Calculated properties

* Fe3Se5S in P2/m: r2SCAN meta-GGA formation energy from the elements -0.3 eV per atom
* AcMgPTe in P21/c: r2SCAN meta-GGA net magnetization 0.0 μB/atom
* triclinic magnesium manganese vanadium oxide MgMnV<sub>2</sub>O<sub>6</sub> in P1, triclinic: r2SCAN+U max. atomic moment 4.05 μ_B, magnetisation μ<sub>0M</sub> 0.79 T, E(lowest non-FM order) − E(FM) 5 meV per magnetic atom
* tetragonal Ca<sub>2</sub>Bi intermetallic in I4/mmm, tetragonal: r2SCAN meta-GGA net magnetization 0.0 μB/atom
* hexagonal LaZnSn intermetallic in P-6m2, hexagonal: r2SCAN meta-GGA volume 26 Å3/atom
* monoclinic barium rhodium oxide BaRh<sub>4</sub>O<sub>8</sub> in C2/m, monoclinic: r2SCAN meta-GGA max. atomic moment 0.26 μ_B, magnetisation μ<sub>0M</sub> 0.00 T, E(lowest non-FM order) − E(FM) -5 meV per magnetic atom
* Fe5Si3 in Cmcm: r2SCAN meta-GGA formation energy from the elements -0.2 eV per atom [measured: Fe5Si3 (P63/mcm): formation enthalpy -245 kJ/mol (298 K)]
* La2Cr3Au9 in P-4m2: DFT (PBE) max. atomic moment 3.49 μ_B, magnetisation μ<sub>0M</sub> 0.17 T, magnitude of the spin polarisation of the Fermi-level density of states 7 %, E(lowest non-FM order) − E(FM) -243 meV per magnetic atom
* rhombohedral CaS<sub>2</sub>O<sub>6</sub> in R-3m, rhombohedral: r2SCAN meta-GGA calculated direct gap E<sub>g</sub>^dir 6.12 eV
* NaNbO3 in Pm-3m, compare: structure: PBE against the same structure PBE energy above the lower-lying structure in the trial's report 26 meV per atom
* cubic lead platinum telluride PbPtTe in P2<sub>1</sub>3, cubic: r2SCAN meta-GGA net magnetization 0.0 μB/atom
* orthorhombic lithium aluminum disulfide (LiAlS<sub>2</sub>) in Pna2<sub>1</sub>, orthorhombic: r2SCAN meta-GGA elastic shear modulus 25 GPa, Young's modulus of elasticity 63 GPa